* polar o-phase (Pca21) Hf0.5Zr0.5O2 (001) film with 6 layers of metal ions and vacuum on both sides, polar axis c, Hf and Zr in alternate planes, with 3 H2O taken up on each face per 26 Å² cell, faces named by its polarization as cut: HSE06 on r2SCAN+rVV10 geometries (remark: not checked against measurements; the film left that phase as it relaxed, and what it became depends on the search) surface excess energy per unit area relative to the parent crystal and gaseous H2O at 0 K, averaged over both sides -0.430 J m-2, relative energy (references: bulk monoclinic P21/c and free H2O, 0 K) -51.3 meV per cation
* the reaction HCOOH* → CHOH* + O* on Rh(211) precovered with 1.7 acac per nm², 1.78 nm² cell, acac: acetylacetonate: rev-vdW-DF2 stretched O-C bond length in the TS geometry (bond breaking) 1.99 Å, rigid-slab imaginary frequency at the first-order saddle point, given as a positive number 254 cm⁻¹, net QTAIM charge on the adsorbate in the transition state -0.45 e, ZPE(TS) − ZPE(reactant state) -0.05 eV